Compound & Symmetry & Theory & ΔE_f [eV per atom] \\
\hline
Br₄GaRb & Pnma, no. 62 & r²SCAN+rVV10 & -1.4 \\
B₂IrMo & Imm2, no. 44 & r²SCAN+rVV10 & -0.3 \\
Ir₂PrSi₂ & P4/nmm, no. 129 & r2SCAN & -1.1 \\
Ga₃Mn₂Th & P6/mmm, no. 191 & r2SCAN & -0.4 \\
Hf2(CN2)N2 & P-3m1 & r2SCAN & -1.3 \\
Rh₉Ti₇ & C2/m, no. 12 & r2SCAN & -0.8 \\
B₂IrPt₃ & Pm, no. 6 & r2SCAN & -0.2 \\
CuLaMgP₂ & P3m1, no. 156 & r2SCAN & -1.1 \\
N₂NbSc & R3̄m, no. 166 & r2SCAN & -1.7 \\
MoSe₂Sn₅ & P3̄m1, no. 164 & r²SCAN+rVV10 & -0.2 \\
BNb₂Sb & P6₃/mmc, no. 194 & r2SCAN & -0.5 \\
AuCu₅Se₈Ta₂ & P4̄2m, no. 111 & r²SCAN+rVV10 & -0.5 \\